First-principles data

We ran rev-vdW-DF2 on CH3O adsorbed on Ru(0001) precovered with 1.3 cod per nm² (1.59 nm² cell, cod: 1,5-cyclooctadiene) and found that its Bader charge on the adsorbate (net) is -0.51 e, its change in surface work function after adsorption is -0.20 eV and its largest harmonic frequency of the adsorbed species is 2985 1/cm.
When AlH(CH$_{3}$)$_{2}$ adsorbed on the Al-terminated Al$_{3}$Ta(110) surface pre-covered by 17.9 Ta nm⁻² (1.4 nm² cell) is calculated with rev-vdW-DF2 (remark: it may split as it lands), the Bader charge on the adsorbate (net) is -0.72 e, the change in surface work function after adsorption is -0.33 eV and the largest harmonic frequency of the adsorbed species is 3011 1/cm.
When W(NtBu)2(NMe2)2 adsorbed on fluorinated rutile TiO2(110), with 5.2 terminal F and 5.2 bridging F per nm² (coverage 0.65 per nm², intact) is calculated with r2SCAN+rVV10 (remark: the gap nearly closes, so it's sensitive to the cell and method; the surface is metastable, as it has a lower form), the Bader charge on the adsorbate (net, positive for electron loss) is 1.48 e, the adsorption-induced vacuum level shift is -2.55 eV and the absolute Hirshfeld spin moment of the adsorbate is 1.60 Bohr magnetons.
When the CH$_{3}$CHI adsorbate on Rh(111) precovered with acetylacetonate (acac) at an areal density of 1.9 nm⁻² (1.57 nm² cell, acac: acetylacetonate) is calculated with rev-vdW-DF2, the Bader charge on the adsorbate (net) is 0.01 e, the change in surface work function after adsorption is -0.17 eV and the largest harmonic frequency of the adsorbed species is 2992 1/cm.
We ran r2SCAN+rVV10 on SiMe4 adsorbed on GaN(0001), with NH2 on three in four of the top Ga atoms and NH3 on the rest (coverage 0.95 per nm², intact) (remark: the slab has an unscreened polarization field) and found that its Bader charge on the adsorbate (net, positive for electron loss) is -0.02 e and its adsorption-induced vacuum level shift is 0.03 eV.
We ran rev-vdW-DF2 on Al(acac)(CH3) adsorbed on Al/Cu-terminated η2-CuAl(001) (axes b < c < a) (acac: acetylacetonate) and found that its Bader charge on the adsorbate (net) is -1.06 e, its ΔΦ upon adsorption (1 adsorbate per 1.23 nm²) is -0.22 eV and its largest harmonic frequency of the adsorbed species is 3064 1/cm.
We ran rev-vdW-DF2 on CH$_{3}$CCHC on the Al/Cu-terminated (101) facet of the θ phase of CuAl$_{2}$ and found that its Bader charge on the adsorbate (net) is -2.64 e, its ΔΦ upon adsorption (1 adsorbate per 1.41 nm²) is -0.21 eV and its largest harmonic frequency of the adsorbed species is 2981 1/cm.
When Ni(Me-amd)2 adsorbed on Ni/Si-terminated NiSi(111) precovered with 1.3 Me-amd per nm² (1.54 nm² cell, Me-amd: N,N'-dimethylacetamidinate) is calculated with rev-vdW-DF2, the Bader charge on the adsorbate (net) is -1.46 e, the change in surface work function after adsorption is -0.74 eV and the largest harmonic frequency of the adsorbed species is 3065 1/cm.
We ran r2SCAN+rVV10 on ZnEt2 adsorbed on amorphous Si3N4 with 4.3 F and 4.3 NH per nm² (coverage 0.86 per nm², intact) (remark: one small patch, and a learned potential made the glass; the surface is metastable, as it has a lower form) and found that its Bader charge on the adsorbate (net, positive for electron loss) is 0.02 e and its adsorption-induced vacuum level shift is -0.06 eV.
We ran rev-vdW-DF2 on the CH$_{3}$ adsorbate on Ir(211) precovered with ethylcyclopentadienyl at an areal density of 1.6 nm⁻² (1.82 nm² cell) and found that its Bader charge on the adsorbate (net) is -0.20 e, its change in surface work function after adsorption is -0.10 eV and its largest harmonic frequency of the adsorbed species is 3004 1/cm.
We ran rev-vdW-DF2 on BH$_{2}$ adsorbed on Mo(110) already carrying 4.5 N(CH$_{3}$)$_{2}$ adsorbates per square nanometre (1.12 nm² cell) (remark: the layer rearranges into a higher form than its reference, and a lower one may exist) and found that its Bader charge on the adsorbate (net) is -0.74 e, its change in surface work function after adsorption is 0.11 eV and its largest harmonic frequency of the adsorbed species is 2470 1/cm.
When RuCp2 adsorbed on bare Si0.5Ge0.5(100), with buckled dimers (p(2×2)) (coverage 0.82 per nm², intact) is calculated with r2SCAN+rVV10 (remark: partly dissociated, with a bond stretched by over 18%; one random arrangement of the alloy; some Bader basins are ill defined), the Bader charge on the adsorbate (net, positive for electron loss) is -0.91 e.
We ran rev-vdW-DF2 on Hf(HCl)(NH)Cl$_{3}$* on Hf/N-terminated HfN(100) (remark: some starts fell apart, so it may be short-lived) and found that its Bader charge on the adsorbate (net) is -1.17 e, its ΔΦ upon adsorption (1 adsorbate per 1.03 nm²) is 0.26 eV and its largest harmonic frequency of the adsorbed species is 3429 1/cm.
When SiHCl$_{2}$ adsorbed on the Si-terminated NiSi$_{2}$(111) surface pre-covered by 8.7 Cl nm⁻² (1.15 nm² cell) is calculated with rev-vdW-DF2 (remark: the surface itself rearranges; an adsorbed state may be short-lived), the Bader charge on the adsorbate (net) is 0.03 e, the change in surface work function after adsorption is 0.05 eV and the largest harmonic frequency of the adsorbed species is 2199 1/cm.
We ran rev-vdW-DF2 on SiH$_{3}$ adsorbate on RhSi(011) in the MnP structure type (axis setting b < a < c), Si-terminated and precovered with 8.8 Cl atoms per nm² (1.58 nm² cell) and found that its Bader charge on the adsorbate (net) is 0.46 e, its change in surface work function after adsorption is -0.11 eV and its largest harmonic frequency of the adsorbed species is 2204 1/cm.
When additional O atom adsorbed on the Si-terminated (10$\bar{1}$2) surface of TaSi$_{2}$ carrying 11.8 preadsorbed O per nm² (1.53 nm² cell) is calculated with rev-vdW-DF2 (remark: the surface itself rearranges; the layer rearranges into a lower form than its reference; the layer has a lower arrangement that the search missed), the Bader charge on the adsorbate (net) is -1.60 e, the change in surface work function after adsorption is 0.16 eV and the largest harmonic frequency of the adsorbed species is 641 1/cm.
When Ta(NtBu)(NEt2)3 adsorbed on Ge(100)-(2×1), with one OH and one H on each dimer, and every OH on the same side of the row (coverage 0.39 per nm², intact) is calculated with r2SCAN+rVV10 (remark: at best metastable, as a reacted form is lower in r2SCAN+rVV10), the Bader charge on the adsorbate (net, positive for electron loss) is 0.05 e and the adsorption-induced vacuum level shift is -0.32 eV.
We ran r2SCAN+rVV10 on pyridine adsorbed on Si(111), with one OH on each top Si atom (coverage 0.87 per nm², intact) (remark: an idealized termination; some Bader basins are ill defined) and found that its Bader charge on the adsorbate (net, positive for electron loss) is 0.08 e.
When the SiI$_{3}$ adsorbate on the Si termination of hexagonal MoSi$_{2}$(10$\bar{1}$1) is calculated with rev-vdW-DF2 (remark: the surface itself rearranges; an adsorbate has partly split), the Bader charge on the adsorbate (net) is -0.45 e, the ΔΦ upon adsorption (1 adsorbate per 1.07 nm²) is -0.31 eV and the largest harmonic frequency of the adsorbed species is 355 1/cm.
We ran r2SCAN+rVV10 on SiH3(NMe2) adsorbed on α-cristobalite SiO2(101) with 4.9 NH2 per nm² (coverage 0.61 per nm², intact) (remark: the surface is metastable, as it has a lower form) and found that its Bader charge on the adsorbate (net, positive for electron loss) is 0.01 e and its adsorption-induced vacuum level shift is 0.10 eV.
We ran rev-vdW-DF2 on SiH2I2 adsorbed on Si-terminated tetragonal WSi2(112) precovered with 18.5 W per nm² (1.24 nm² cell) (remark: an adsorbed state may be short-lived; it may split as it lands; the layer is metastable) and found that its Bader charge on the adsorbate (net) is -0.22 e, its change in surface work function after adsorption is -0.58 eV and its largest harmonic frequency of the adsorbed species is 2131 1/cm.
We ran rev-vdW-DF2 on the adsorbed Si(CH$_{3}$)(OC(CH$_{3}$)(CHC(CH$_{3}$)(O))) species on the (111) facet of Pt and found that its Bader charge on the adsorbate (net) is 0.99 e, its ΔΦ upon adsorption (1 adsorbate per 1.29 nm²) is -1.15 eV and its largest harmonic frequency of the adsorbed species is 3059 1/cm.
When a single H atom bound to the Al/Ir-terminated IrAl(110) slab already bearing 11.7 F adatoms per nm² (1.02 nm² cell) is calculated with rev-vdW-DF2 (remark: the surface itself rearranges; the layer has a lower arrangement that the search missed; may include a further rebuilding of the surface), the Bader charge on the adsorbate (net) is -0.11 e, the change in surface work function after adsorption is -0.04 eV and the largest harmonic frequency of the adsorbed species is 2048 1/cm.
We ran r2SCAN+rVV10 on pyrrole adsorbed on bare monoclinic HfO2(-111) (coverage 0.76 per nm², intact) and found that its Bader charge on the adsorbate (net, positive for electron loss) is 0.06 e and its adsorption-induced vacuum level shift is -0.32 eV.